hybrid DFT (HSE06) gives YRhInAl$_{4}$ (P4/mmm) an electronic density of states near the Fermi level (within about 0.2 eV) of 0.223 states/eV per atom.

DFT (r2SCAN) predicts that YTiO (P4/nmm) has an electronic density of states near the Fermi level (within about 0.2 eV) of 0.881 states/eV per atom.

DFT (r2SCAN) gives Y$_{2}$Au$_{2}$Sn (Immm) an electronic density of states near the Fermi level (within about 0.2 eV) of 0.668 states/eV per atom, a ħω_p (directional average) of 4.252 eV and a product of resistivity and electron mean free path, averaged over directions of 16.27 10⁻¹⁶ Ω m².

hybrid DFT (HSE06) gives Nb$_{2}$W$_{2}$C$_{3}$ (Imm2) an electronic density of states near the Fermi level (within about 0.2 eV) of 0.333 states/eV per atom.

WC predicts that MoSe2 (Pnnm) has an electronic density of states near the Fermi level (within about 0.2 eV) of 0.453 states/eV per atom.

optB88-vdW predicts that ZrPt$_{2}$Ga (P6$_{3}$/mmc) has an electronic density of states near the Fermi level (within about 0.2 eV) of 0.522 states/eV per atom.

HISS gives ZrNiSi (Imma) an electronic density of states near the Fermi level (within about 0.2 eV) of 0.455 states/eV per atom.

DFT (PBEsol) predicts that hexagonal CoNiP (P-62m) has an electronic density of states near the Fermi level (within about 0.2 eV) of 0.674 states/eV per atom.

DFT (LDA) predicts that TaAgCu4 (F-43m) has an electronic density of states near the Fermi level (within about 0.2 eV) of 0.243 states/eV per atom.

hybrid DFT (HSE06) predicts that Sc$_{3}$Zn$_{2}$Sn (P4/mmm) has an electronic density of states near the Fermi level (within about 0.2 eV) of 0.427 states/eV per atom.

DFT (r2SCAN) predicts that Ba$_{2}$ZnIn$_{3}$ (Cm) (on the lattice of Ba2MgIn3) has an electronic density of states near the Fermi level (within about 0.2 eV) of 0.460 states/eV per atom, a ħω_p (directional average) of 2.691 eV and a product of resistivity and electron mean free path, averaged over directions of 33.44 10⁻¹⁶ Ω m².

DFT (PBEsol) predicts that RuB (I4$_{1}$md) has an electronic density of states near the Fermi level (within about 0.2 eV) of 0.638 states/eV per atom, a mean carrier speed at the Fermi energy of 3.150 10⁵ m/s, a ħω_p (directional average) of 4.675 eV, a ħω_p,ab of 5.058 eV, a bare c-axis plasma frequency ω$_{p}$,c of 3.793 eV and a product of resistivity and electron mean free path, averaged over directions of 9.588 10⁻¹⁶ Ω m².

HSE12s predicts that AuSn (P-6m2) (on the lattice of AuAl) has an electronic density of states near the Fermi level (within about 0.2 eV) of 0.368 states/eV per atom.

OFR2 gives ordered SrAl$_{0.5}$In$_{1.5}$ (Cm) an electronic density of states near the Fermi level (within about 0.2 eV) of 0.326 states/eV per atom.

optB86b-vdW predicts that Mg$_{2}$Y$_{3}$Li (P4/mmm) has an electronic density of states near the Fermi level (within about 0.2 eV) of 1.212 states/eV per atom.

hybrid DFT (HSE06) gives HfZrSe$_{3}$Te (P3m1) an electronic density of states near the Fermi level (within about 0.2 eV) of 0.091 states/eV per atom.